DFT results

[r2SCAN meta-GGA] TiC (space group Fm-3m, #225), Ir_i center (remark: not checked against measurements; it pushes an atom of C off its site): solution energy (against bulk Ir) = 7.81 eV
[r2SCAN meta-GGA] Ba_i in amorphous Si2N2O, total charge +2, EF halfway between the band edges, sample mean over cells with the metal at each cell's lowest-energy site (remark: not checked against measurements; a learned potential made the glass): solution energy (against bulk Ba) = -1.64 eV, solution energy (against a free Ba atom) = -3.66 eV
[rev-vdW-DF2] α-cristobalite SiO2(101) with 4.9 single silanols per nm², band of the O-H stretch of OH bonded to Si (one mode per cell) at the reacting site after the step O-SiMe3* + SiH2Cl2 → O-SiH2Cl* + SiMe3Cl (earlier: SiMe3(NMe2) binds at O-H and loses NMe2 as HNMe2), 1.6 nm² cell (remark: the product may have lower forms): mean length of the stretching bonds = 0.971 Å
[RPBE//r²SCAN+rVV10] α-AlF3(01-12) at its fivefold-coordinated site, ligand transfer F* + Ga(NMe2)3 → NMe2* + GaF(NMe2)2, which hands NMe2 to a top Al atom (originally bonded to 5 F), 1.92 nm² slab cell (remark: not checked against measurements): adsorption energy before reaction (negative if bound) = -0.49 eV, reaction energy (from the separated reactants to the adsorbed products, before desorption) = 0.88 eV, reaction energy (from the separated reactants to the separated products, in the surface's lowest form found) = 0.94 eV